Computed values

crystal	symmetry	system	theory	remark	formation energy from the elements [eV per atom]
NpO5Te	-	two-dimensional structure	GGA-PBEsol	-	-1.94
Rb2MoBr6	Fm-3m	-	PET-OMat-S (machine-learned potential)	-	-1.27
C12H12I4CuN2	P-1	-	BEEF-vdW	-	-0.13
AgCo2Hf2	P4/mbm	-	r²SCAN	-	-0.16
CoGa5U	P4/mmm	-	GGA-PBEsol	-	-0.33
Mg2MoO4	C2/c	-	r²SCAN	-	-2.34
HfSi3Ti2	P-1	-	PET-OMat-S (machine-learned potential)	-	-0.77
GeSi3	P-4m2	-	DFT-LDA	doubtful: it includes the strain energy of another functional's geometry	0.01
As7BGa6	R3m	-	MACE-MPA-0 (machine-learned potential)	-	-0.21
Ga4Se3S2	C2/m	-	r²SCAN	-	-0.52
As2GaNi7	I4/mmm	-	MACE-MPA-0 (machine-learned potential)	-	-0.26
HfPtS6Ti	P3m1	-	HSE06+D3(BJ)	doubtful: it includes the strain energy of another functional's geometry	-1.29
AuAgS4	P2/c	-	GGA-PBEsol	-	-0.06
Na2S2Sr	P-3m1	-	PET-OMAD-S (machine-learned potential)	-	-1.51
Sc4GeSe3	Cmmm	-	PET-OMat-S (machine-learned potential)	-	-1.46
In2Ni3	P-3m1	-	DFT-LDA	doubtful: it includes the strain energy of another functional's geometry	-0.04
BiFe2NPSr2	Cm	-	r²SCAN	doubtful: it includes the strain energy of another functional's geometry	-0.61
AgO4PZn	I-4	-	SevenNet-0 (machine-learned potential)	-	-1.64
As2P3TeY6	C2/m	-	HSE	-	-1.83
AuBiTe	C2/c	-	HSE	-	-0.14
B4Ga2N5P	P3m1	-	HSE	doubtful: it includes the strain energy of another functional's geometry	0.18
InGaAlP3	I4mm	-	r²SCAN-L	-	-0.17
AuSi2	Pbca	-	GGA-PBEsol	-	-0.01
CoGe3Pd3Zr2	Amm2	-	SevenNet-l3i5 (machine-learned potential)	doubtful: it relaxed to a cell whose proportions differ from the given one's by over 8%	-0.64